Crystal	Case	Theory	Remark	Zn 1s binding energy shift in the initial-state approximation, relative to the Zn mean in the pristine film [eV]	Initial-state ΔBE(Zn 1s) vs. the same atom without the defect [eV]
amorphous InGaZnO4	Zn atom (bonded to 4 O; 3.75 Å from the defect) at interstitial H (charge -1; as a hydroxyl; nearest metals Zn at 2.2 Å, Zn at 2.4 Å, In at 2.8 Å, Ga at 2.9 Å and Zn at 3.1 Å)	DFT-r2SCAN	not checked against measurements; a learned potential made the glass; metals trap two of the electrons, and in HSE06 such forms are almost never as stable as charge +1; includes a lasting rearrangement of the glass; without the cell's charged background, about 0.2 eV higher per unit of positive charge; with the core hole its sign may differ	-0.02	0.01